First-principles data

Within PBEsol, Co3PtNi2 in I41/amd, #141 is found to have a lattice parameter along the a axis of 3.585 Å, a c-axis lattice parameter of 21.02 Å, a density of 12.03 g/cm^3, an avg. NN distance rNN of 2.469 Å, a shortest Pt–neighbor distance in the first coordination shell of 2.535 Å and a first-shell Pt bond distance (max.) of 2.543 Å. PtPd2Te3Se3 in P3m1, #156 was studied in r2SCAN, where its lattice parameter along the a axis equals 3.921 Å, its c-axis lattice parameter equals 15.42 Å, its density equals 8.312 g/cm^3 and its avg. NN distance rNN equals 2.614 Å.